[DFT (PBEsol)] NbV₅Ir₂ [P4̄m2]: atomic volume = 13.8 Å³ per atom
[DFT (PBEsol)] Sr2AuP [R-3m]: reciprocal of the direction-averaged inverse hole effective mass = 0.611 m0, Hill-averaged shear modulus G_H = 18.85 GPa, Hill Young's modulus E_H = 47.95 GPa, elastic constant C11 = 69.15 GPa, elastic constant C12 = 21.78 GPa
[hybrid DFT (HSE06)] Cd₅HgTe₆ [P3m1]: electron effective mass m* = 0.08 m0
[PET-MAD-S 1.6 (machine-learned potential)] CsRb2Cl3 [P-3m1]: ΔE_f = -2.25 eV/atom
[SevenNet-0 (machine-learned potential)] SrAu₂Ga [R3̄m]: ΔE_f = -0.64 eV/atom
[DFT (r2SCAN)] CsNaZnO₂ [C2/c]: ΔE_f = -1.50 eV/atom
[BEEF-vdW] Ca₃LaFe₄C₄ [I4mm]: atomic volume = 16.5 Å³ per atom
[hybrid DFT (HSE06)] Rb2AuF [R-3m]: ΔE_f = -1.41 eV/atom
[hybrid DFT (HSE06)] Y2ZnNi3 [R-3m] (remark: without LO-TO splitting): highest Γ-point phonon frequency = 254 cm-1
[DFT (PBEsol)] ordered CdSe₀.₅S₀.₅ [P4̄m2]: average κ_L at 300 K = 9.109 W m-1 K-1, in-plane (⊥ c) lattice thermal conductivity at 300 K = 9.272 W m-1 K-1, c-axis κ_lat at 300 K = 8.784 W m-1 K-1, direction-averaged lattice contribution to the thermal conductivity at 300 K with every element isotopically pure = 9.385 W m-1 K-1
[DFT-LDA] BeZnSTe [R3m]: atomic volume = 20.2 Å³ per atom
[DFT (r2SCAN)] ordered CsBa₀.₂₅Sr₀.₇₅Bi [I4̄2m], +1.6% equibiaxial strain in (001): calculated band gap E_g = 1.03 eV